{"formula": "FeCO3", "sg": "C2/c", "xc": "PBEsol+U+V", "PBEsol+U+V d-orbital weight at the VBM [%]": 16, "mean linear-response U [eV]": 7.47, "linear-response inter-site V averaged over the ligands [eV]": 0.94}
{"formula": "FeH2B2O5", "sg": "Cm", "xc": "PBEsol+U+V", "PBEsol+U+V d-orbital weight at the VBM [%]": 27, "mean linear-response U [eV]": 7.08, "linear-response inter-site V averaged over the ligands [eV]": 0.85}
{"formula": "CaMn(CO3)2", "sg": "R-3", "xc": "PBEsol+U+V", "PBEsol+U+V d-orbital weight at the VBM [%]": 14, "mean linear-response U [eV]": 6.91, "linear-response inter-site V averaged over the ligands [eV]": 1.03}
{"formula": "MnB2O4", "sg": "C2/c, monoclinic", "xc": "PBEsol+U+V", "PBEsol+U+V d-orbital weight at the VBM [%]": 23, "mean linear-response U [eV]": 6.28, "linear-response inter-site V averaged over the ligands [eV]": 0.67}
{"formula": "Ca2MnWO6", "sg": "R3, rhombohedral", "xc": "PBEsol+U+V", "PBEsol+U+V d-orbital weight at the VBM [%]": 25, "mean linear-response U [eV]": 7.07, "linear-response inter-site V averaged over the ligands [eV]": 1.14}
{"formula": "FeP2O4F4", "sg": "C2, monoclinic", "xc": "PBEsol+U+V", "PBEsol+U+V d-orbital weight at the VBM [%]": 31, "mean linear-response U [eV]": 8.10, "linear-response inter-site V averaged over the ligands [eV]": 1.66}